Simulation summary

Q: What does TM give for hexagonal titanium bismuth sulfide (TiBiS₂) [P6̄m2, #187] (with the lattice vectors of TiBiSe₂)?
A: The DOS within ~0.2 eV of E_F is 0.429 states/eV per atom, the average Fermi velocity is 5.481 10⁵ m/s, the spin polarisation of the electronic states near the Fermi level is 11.37 % and the largest local spin magnetic moment μ_spin is 0.606 μB.

Task: estimate the BEEF-vdW result for tetragonal Mg-La-In compound Mg₂La₃In [P4/mmm, #123] (remark: doubtful: the average over energy may be far from the value at the Fermi level itself, and can even change the other way).
Answer: DOS within ~0.2 eV of E_F 1.276 states/eV per atom